First-principles data

| Compound | Case | Theory | Remark | Quadrupolar coupling C_Q(²H) [MHz] | Asymmetry η_Q of the quadrupole coupling tensor |
|---|---|---|---|---|---|
| a-InGaZnO4 (cooling rate 3 K/ps) | H atom (neighbours Ga at 1.67 Å (which has 3 O), In at 2.04 Å (5 O), In at 2.40 Å (5 O); nearest O at 2.52 and 2.59 Å) at an O vacancy holding two H (charge +2; as one H on metal and a hydroxyl; the missing O was bonded to 2 In and 1 Ga; nearest metals Ga at 1.9 Å, In at 2.0 Å, In at 2.3 Å, Ga at 3.3 Å and Zn at 3.6 Å) | DFT (r2SCAN) | such values missed their lab check, which had only other elements; a learned potential made the glass | 0.058 | 0.45 |